First-principles data

orthorhombic CaVO₃ (Pnma), substitutional Cl impurity at the O site (Cl_O) (5-fold site), 4.17% Cl substitution / HSE06 / net magnetic moment of the simulation cell (spin only): 9 μB / maximum local spin moment: 1.175 μB
SrCuNiF₆ (C2), neutral interstitial Cu (Cuᵢ), supercell size: 27 atoms / PBEsol / net magnetic moment of the simulation cell (spin only): 8 μB / maximum local spin moment: 1.672 μB